Calculated properties

According to DFT (PBEsol), Ni at the fcc Cu Σ7 (111) twist GB (solute concentration per unit boundary area: 0.86 nm⁻²) (remark: the same calculation in r2SCAN missed its lab check; the solute's site lies off the boundary plane) has a most negative segregation energy among the sites, from the most stable site in bulk Cu (negative = attractive) of 0.02 eV.